Simulation summary

PBEsol run on GaHNaSb [P63mc] finished: direction-averaged hole mass m_h (harmonic mean) = 0.150 m_0, median optical excitation energy = 3.162 eV
SOGGA run on BrI2 [C2], under uniaxial strain of -1% in the [100] direction (remark: doubtful) finished: direction-averaged hole mass m_h (harmonic mean) = 0.965 m_0
r²SCAN run on AgAuO6Sr4 [Cmcm], pressurized to 20 GPa finished: direction-averaged hole mass m_h (harmonic mean) = 0.656 m_0
r²SCAN run on 21R-SiC [R3m], at 8 GPa finished: direction-averaged hole mass m_h (harmonic mean) = 0.619 m_0; vs lab value: SiC (6H, P63mc): hole mass = 1 m_e (p-type, Hall measurements)
r²SCAN run on Hf2S7SeZr2 [P3m1], under uniaxial strain of +1% in the [0001] direction finished: direction-averaged hole mass m_h (harmonic mean) = 0.328 m_0
LDA run on Mg4O7Zn3 [R-3m], pressurized to 4 GPa finished: direction-averaged hole mass m_h (harmonic mean) = 1.157 m_0
PBEsol+D3(BJ) run on anticotunnite Li2O, under uniaxial strain of -1.5% in the [001] direction finished: direction-averaged hole mass m_h (harmonic mean) = 1.488 m_0
SOGGA11 run on Hf3ZrS2Se6 [P3m1] finished: direction-averaged hole mass m_h (harmonic mean) = 0.292 m_0
r²SCAN run on BrH3Pb [Cmc21], pressurized to 7.5 GPa finished: direction-averaged hole mass m_h (harmonic mean) = 0.667 m_0
PBEsol run on CoGeRhTi [R3m], (0001) in-plane biaxial strain of +1.6%, no out-of-plane cell relaxation (remark: doubtful) finished: direction-averaged hole mass m_h (harmonic mean) = 0.477 m_0, E_strain = 9.235 meV atom⁻¹
r²SCAN run on Mg6Pb2SSe4Te3 [Fmm2], (001) in-plane biaxial strain of -3%, no out-of-plane cell relaxation finished: direction-averaged hole mass m_h (harmonic mean) = 1.736 m_0, E_strain = 15.15 meV atom⁻¹, average in-plane normal stress (+ tensile, − compressive) = -2.724 GPa
WC run on AsGa5N2P2 [Imm2] (remark: doubtful) finished: direction-averaged hole mass m_h (harmonic mean) = 0.180 m_0